Computed values

| Crystal | Case | Functional | Remark | Threshold recoil energy [eV] | Threshold recoil energy divided by the unrelaxed removal energy |
|---|---|---|---|---|---|
| Si(111):H (1 H per top Si) + 2.6 HF/nm² | recoil ejection of SiF3 from the surface, whole SiF3 group kicked along the outward surface normal, 1 Si–Si bond to the surface, group's Si atom 0.65 Å below the topmost atom, 1.15 nm² cell, 0 K | r2SCAN molecular dynamics | this method missed its lab check on differences between elements' cohesive energies; the threshold for a recoil of one of its atoms alone could be quite different | 5.32 | 1.64 |
| Si0.5Ge0.5(100)-(2×1):H surface with one H bonded to each dimer atom | recoil ejection of GeH from the surface, kick 25° from the outward normal at a random open azimuth to the group GeH as a whole, which has 2 Ge-Ge and 1 Ge-Si bonds to the surface and whose Ge lies 1.45 Å below the highest atom, 1.22 nm² cell at 0 K | r2SCAN molecular dynamics | not checked against measurements | 8.10 | 1.34 |